Computed values

Calculations on a neutral Al-on-Sb antisite (site 6 of 7) in Ga5Al2Sb7 in R3m (42-atom cell, from the pure elements) with HSE (remark: doubtful: it includes the strain energy of another functional's geometry) yield a formation enthalpy of 2.4 eV.

With BEEF-vdW, we obtain for a neutral cobalt-site vacancy (V_{Co}) in CoFe in P-6m2 (36-atom supercell, Co-rich conditions) (remark: doubtful: it includes the strain energy of another functional's geometry) a formation enthalpy of 1.7 eV.

With AM05, we obtain for a neutral Ti-on-Zn antisite in Ti4Zn in I4/mmm (25-atom cell, Ti-rich) (remark: doubtful: it includes the strain energy of another functional's geometry) a formation enthalpy of 0.6 eV.

Calculations on a neutral native ruthenium interstitial (Ru_{i}) in LaRuIn5 in P4/mmm (relative to the pure elements, supercell of 28 atoms) with vdW-DF3-opt2 (remark: doubtful: it includes the strain energy of another functional's geometry) yield a formation enthalpy of 1.1 eV.

Calculations on a neutral S vacancy (site 2 of 3) in a sheet of Bi5SbS3Te6 (30-atom cell, from the pure elements) with GGA-PBEsol yield a formation enthalpy of 1.5 eV.

With GGA-PBEsol, we obtain for a neutral Al vacancy (site 1 of 3) in AgAl6 in I4/mmm (35-atom cell, Ag-rich) a formation enthalpy of 0.7 eV.

Calculations on a neutral oxygen-site vacancy (V_{O}) (next to 1 Si and 2 Sn) in HfSn2SiO8 in Immm (relative to the pure elements, supercell of 24 atoms) with r2SCAN+D3(BJ)-ATM yield a formation enthalpy of 4.0 eV.

With optB88-vdW, we obtain for a neutral Ca vacancy in Na3Ca3InP4 in P63mc (44-atom cell, from the pure elements) (remark: doubtful: it includes the strain energy of another functional's geometry) a formation enthalpy of 4.0 eV.

Calculations on a neutral potassium-site vacancy (V_{K}) (site 1 of 3) in K3BiO4 in P-1 (relative to the pure elements, supercell of 32 atoms) with SevenNet-l3i5 (machine-learned potential) yield a formation enthalpy of 3.0 eV.

Calculations on a neutral phosphorus-on-gallium antisite defect (P_{Ga}) (site 5 of 8) in ordered GaP0.375As0.625 in R3m (relative to the pure elements, supercell of 48 atoms) with MACE-MPA-0 (machine-learned potential) yield a formation enthalpy of 2.2 eV.

Calculations on a neutral Au vacancy in CaAu4Ag2 in I4/mmm (28-atom cell, from the pure elements) with r²SCAN yield a formation enthalpy of 0.8 eV.

Calculations on a neutral gallium-site vacancy (V_{Ga}) (site 2 of 6) in InGa6AsSb6 in Cm (relative to the pure elements, supercell of 42 atoms) with PET-OMat-S (machine-learned potential) yield a formation enthalpy of 2.3 eV.

Calculations on a neutral barium-site vacancy (V_{Ba}) in BaMg4GeSi2 in P4/mmm (relative to the pure elements, supercell of 32 atoms) with PET-MAD-S 1.6 (machine-learned potential) yield a formation enthalpy of 3.0 eV.

With r²SCAN, we obtain for a neutral platinum-site vacancy (V_{Pt}) in SrPtGa6 in P4/mmm (relative to the pure elements, supercell of 32 atoms) a formation enthalpy of 2.9 eV.

With optB86b-vdW, we obtain for a neutral Sn interstitial in Sr3Zn2Sn2 in Immm (35-atom cell, from the pure elements) (remark: doubtful: it includes the strain energy of another functional's geometry) a formation enthalpy of 0.2 eV.

Calculations on a neutral tantalum-site vacancy (V_{Ta}) (next to 2 Au and 12 Ta) in Ta3Au2 in I4/mmm (25-atom supercell, Ta-rich conditions) with GGA-PBEsol yield a formation enthalpy of 3.3 eV.